When gaseous ZrCl2(NEtMe) (name: dichloro(ethylmethylamido)zirconium) is calculated with G0W0@ωB97X-D3(BJ)//ωB97X-D3(BJ) (remark: not checked against measurements), the ionisation energy of occupied level 19, counted from the highest, degenerate levels grouped is 27.8 eV, the ionisation energy of occupied level 20, counted from the highest, degenerate levels grouped is 36.8 eV and the ionisation energy of occupied level 21, counted from the highest, degenerate levels grouped is 37.4 eV.
When gaseous Ir(Me-amd)(cod) (name: (1,5-cyclooctadiene)(N,N'-dimethylacetamidinato)iridium) is calculated with G0W0@ωB97X-D3(BJ)//ωB97X-D3(BJ) (remark: not checked against measurements), the ionisation energy of occupied level 19, counted from the highest, degenerate levels grouped is 16.7 eV, the ionisation energy of occupied level 20, counted from the highest, degenerate levels grouped is 17.3 eV, the ionisation energy of occupied level 21, counted from the highest, degenerate levels grouped is 17.7 eV, the ionisation energy of occupied level 22, counted from the highest, degenerate levels grouped is 19.1 eV, the ionisation energy of occupied level 23, counted from the highest, degenerate levels grouped is 20.9 eV and the ionisation energy of occupied level 24, counted from the highest, degenerate levels grouped is 21.1 eV.
When gaseous La(OH)(OiPr)2 (name: hydroxodiisopropoxolanthanum) is calculated with G0W0@ωB97X-D3(BJ)//ωB97X-D3(BJ) (remark: not checked against measurements), the ionisation energy of occupied level 19, counted from the highest, degenerate levels grouped is 29.5 eV.